Calculated properties

DFT (LDA) predicts that MgPbS2 (P4/mmm) has a formation energy of -1.02 eV atom⁻¹.